Calculated properties

Compound	Space group	Method	Density of states at the Fermi level with spin-orbit coupling [per eV per atom]
SrZn2Bi2	Fmmm	r2SCAN+rVV10	0.22